compound & symmetry & case & method & remark & result & observed \\
\hline
reaction Ti(N(CH3)2)Cl2* → Ti(N(CH3)2)Cl* + Cl* on N/Ti-terminated TiN(100) & - & - & optB88-vdW//rev-vdW-DF2 & the same calculation in rev-vdW-DF2 missed its lab check & activation barrier from the adsorbed reactant 0.97 eV & - \\
NiSi & #62 & (201) surface, outer planes as cut: Si/Si/Ni/Si at depths of 0.0/0.3/0.6/0.8 Å, axes: 5.2 × 3.4 × 5.6 Å & optB88-vdW//rev-vdW-DF2 & not checked against measurements & work function 4.96 eV & NiSi (Pnma): work function 4.82 eV \\